First-principles data

* K2Na2H4SeS3 (Cm), +2.25% shear strain between [100] and [010]: DFT (PBE) calculated smallest valence-to-conduction band gap at the same k-point 2.766 eV
* palladium nickel germanide (PdNiGe) (#129): DFT (PBEsol) electronic density of states near the Fermi level (within about 0.2 eV) 0.163 states/eV per atom, ħω_p (directional average) 3.348 eV, bare in-plane plasma frequency ω_p,ab 3.409 eV, c-axis Drude plasma frequency 3.225 eV, orientationally averaged ρλ figure of merit 27.56 10⁻¹⁶ Ω m², ρλ figure of merit for basal-plane transport 25.81 10⁻¹⁶ Ω m²
* intermetallic Ti9Nb (#187), uniaxial [0001] strain of +1.5%: DFT (PBEsol) electronic density of states near the Fermi level (within about 0.2 eV) 1.240 states/eV per atom, ΔE vs. the undeformed cell 1.341 meV/atom, uniaxial tensile stress (negative in compression) 2.304 GPa
* potassium chromium silver bromide (K2CrAgBr6) (#225): DFT (PBEsol) net spin moment 0.30 μ_B/atom
* ordered Ge1.5Si1.5N4 (#9), (001) in-plane biaxial strain of +2%: GLLB-SC (remark: doubtful) hole eff. mass (directional harmonic avg.) 1.429 m₀
* ordered Sn0.0625Ge0.1875Si0.75 (#8), (100) in-plane biaxial strain of +2.4%: DFT (PBEsol) ΔE vs. the undeformed cell 12.37 meV/atom, direction-averaged in-plane stress σ_ip (positive for tension) 3.791 GPa
* Ta2Nb2CN3 (#123): DFT (PBE) formation energy from the elements -0.87 eV/atom
* sodium lithium niobium oxide (NaLiNb2O6) (#146), (0001) in-plane biaxial strain of +1.6%: DFT (PBE) ΔE vs. the undeformed cell 5.047 meV/atom, direction-averaged in-plane stress σ_ip (positive for tension) 4.327 GPa